Computed values

SrZnOTe (space group P6₃mc) by r2SCAN -> net spin moment 0.0 Bohr magnetons per atom
Cs₇CuPb₈ (space group Pa3̄) by r²SCAN+rVV10 -> net spin moment 0.0 Bohr magnetons per atom
Mg₂PdH₄ (space group C2/c) by r2SCAN -> net spin moment 0.0 Bohr magnetons per atom
Al₂BiAs (space group I4̄2d) by HSE06+D3 -> net spin moment 0.0 Bohr magnetons per atom
BaNdMgTaO6 (space group P21) by r2SCAN (remark: 4f moments left out) -> net spin moment 0.0 Bohr magnetons per atom
SrCuScTe3 (space group Cmcm) by r²SCAN+rVV10 -> net spin moment 0.0 Bohr magnetons per atom
ZrTiTe (space group Pnma) by vdW-DF-cx -> net spin moment 0.0 Bohr magnetons per atom
beta-TaON (space group P21/c) by r²SCANh -> net spin moment 0.0 Bohr magnetons per atom
LiMo₄N₅ (space group R3m) by r2SCAN -> net spin moment 0.0 Bohr magnetons per atom
HgGe3Si4As2 (space group P-3m1) by r²SCAN+rVV10 -> net spin moment 0.0 Bohr magnetons per atom
Li₂Mn₃Co₃NiGe₃ (space group Imm2) by r2SCAN -> net spin moment 1.1 Bohr magnetons per atom
NdCd₄ (space group Imma) by r2SCAN (remark: 4f moments left out) -> net spin moment 0.0 Bohr magnetons per atom
BaS₂ (space group P6₃/mmc) by HSE06+D3 -> net spin moment 0.0 Bohr magnetons per atom
AgAlGeSe₄ (space group I4̄) by r²SCAN+rVV10 -> net spin moment 0.0 Bohr magnetons per atom
NaLiBrCl (space group R3m) by r2SCAN -> net spin moment 0.0 Bohr magnetons per atom
CuRhSe2S2 (space group P21/c) by r2SCAN -> net spin moment 0.0 Bohr magnetons per atom
BN (space group F4̄3m) by HSEsol -> net spin moment 0.0 Bohr magnetons per atom
TiTc2Sb (space group Fm-3m) by PBEsol -> net spin moment 0.0 Bohr magnetons per atom
NiAlSi (space group F4̄3m) by r2SCAN -> net spin moment 0.0 Bohr magnetons per atom
BaCu₂O₄ (space group Pnma) by r²SCAN+U -> net spin moment 0.0 Bohr magnetons per atom
Hg₃W₈Se₁₆ (space group P3̄m1) by r²SCAN+rVV10 -> net spin moment 0.0 Bohr magnetons per atom
MnGe7O16 (space group Cmmm) by HSE06 (remark: the magnetic order is undecided) -> net spin moment 0.1 Bohr magnetons per atom
MgHfS3 (space group R3c) by r2SCAN -> net spin moment 0.0 Bohr magnetons per atom
NaAgIn₂Se₄ (space group P2/c) by r²SCAN+rVV10 -> net spin moment 0.0 Bohr magnetons per atom